formula & space group & case & method & remark & solute–vacancy binding energy (positive = attractive) [eV] \\
\hline
ZrC & Fm-3m, No. 225 & Fe diffusing by the vacancy mechanism, on Zr's site, paired with a vacancy of Zr & PBEsol on r²SCAN geometries & not checked against measurements & 2.16 \\